HSE03 predicts that Mn₂Fe in C2/c, monoclinic has a volume of 10.0 Å³ per atom.

TM predicts that GaB₂P₃ in P3m1, trigonal (-1.6% biaxial strain in the (0001) plane) has a calculated band gap Eg of 0.00 eV.

PBEsol gives Ba2Te2SeS in P1 (-2.4% biaxial strain in the (001) plane) (remark: without LO-TO splitting) an ω_max(Γ) of 208 cm⁻¹.

r²SCAN gives In3As2 in R-3m (remark: without LO-TO splitting) an ω_max(Γ) of 152 cm⁻¹.

r²SCAN gives MnFe₂Ni₃ in P2/m, monoclinic (remark: doubtful: it relaxed to a cell whose proportions differ from the given one's by over 8%; without LO-TO splitting) an ω_max(Γ) of 293 cm⁻¹.

LDA (VWN) gives Sr₂CaSnTe₂Se₂ in P2/m, monoclinic (remark: doubtful: it includes the strain energy of another functional's geometry) a mixing enthalpy with respect to P2/m Sr₂CaSnTe₄ and P2/m Sr₂CaSnSe₄ of 47.41 meV per atom.

GFN1-xTB (tight binding) gives ordered Ga₀.₂Al₀.₈P in I-4m2, tetragonal a lowest optical-branch frequency at the BZ center (negative for an imaginary mode) of 79.90 cm⁻¹.

BEEF-vdW gives BaMgHg₂Al₂ in P-3m1, trigonal a DOS near EF (about ±0.2 eV) of 0.451 states/eV per atom.

LDA gives LaMoN₂ in P4/mmm, tetragonal a volume of 13.7 Å³ per atom.

PET-OMat-S (machine-learned potential) gives MnNi in Cmmm (remark: without LO-TO splitting) an ω_max(Γ) of 264 cm⁻¹.

r²SCAN gives Ta₂Fe₃Ni in R-3m, rhombohedral a DOS near EF (about ±0.4 eV) of 0.888 states/eV per atom, a spin polarisation near the Fermi level of -14.19 % and a largest local magnetic moment (spin contribution) of 1.903 μB.

r²SCAN gives Ir₂In₂B in Immm, orthorhombic a volume of 15.9 Å³ per atom.

PBEsol gives Ta₂VCo₃ in R-3m, rhombohedral a C33 of 450.5 GPa, a C44 of 101.2 GPa, a highest zone-center phonon frequency of the computed cell of 343.7 cm⁻¹, a polycrystalline Poisson's ratio ν (Hill average) of 0.289, a longitudinal wave speed cL in a polycrystal of 5.800 km/s and a polycrystalline shear wave velocity of 3.158 km/s.

WC gives ordered LiCl₀.₇₅Br₀.₂₅ in Pm-3m, cubic (+2.4% biaxial strain in the (001) plane, other dimensions held) (remark: without LO-TO splitting) an ω_max(Γ) of 321 cm⁻¹.

r²SCAN predicts that ordered Sr₂Sb₀.₂₅As₀.₇₅ in Amm2, orthorhombic has a highest zone-center phonon frequency of the computed cell of 168.0 cm⁻¹ and a mixing enthalpy with respect to I4/mmm Sr₂Sb and I4/mmm Sr₂As of 9.026 meV per atom.

LDA gives AgCu in P6₃/mmc, hexagonal (remark: doubtful: the cell is unstable against strain in DFT) a C11 of 105.9 GPa, a C12 of 150.1 GPa, a C13 of 90.65 GPa, a C33 of 174.3 GPa and a C44 of 43.64 GPa.

HSE06 gives ordered Mg₀.₆Zn₀.₂Cd₀.₂ in Cm, monoclinic a volume of 21.4 Å³ per atom.

Stillinger-Weber (force field) gives Cd₃Hg₂Se₄Te in Cm, monoclinic a bulk modulus of 50 GPa.

vdW-DF3-opt2 gives LaAgGaIn in F-43m a volume of 23.0 Å³ per atom.

rMS-RPBEl predicts that GaAl₃PN₂As in Pm, monoclinic has a volume of 15.7 Å³ per atom.

HSE06 predicts that WPt₅ in R32, rhombohedral (remark: doubtful: it includes the strain energy of another functional's geometry) has a ΔHf of -0.20 eV per atom.

MACE-MPA-0 (machine-learned potential) gives Au₄Al₂Sn₃BiSb₂ in I-42m, tetragonal a C44 of 2.56 GPa and a polycrystalline Poisson's ratio ν (Hill average) of 0.446.

r²SCAN predicts that TaFe2Ga in Fm-3m has a theoretical density of 11.95 g/cm3, an average nearest-neighbor distance of 2.538 Å, a lattice constant a of 5.862 Å and an average nearest-neighbor distance at the 8-coordinate Ta site of 2.538 Å.

PBEsol gives SrZnSi in P6₃/mmc, hexagonal a lowest optical-branch frequency at the BZ center (negative for an imaginary mode) of 88.53 cm⁻¹.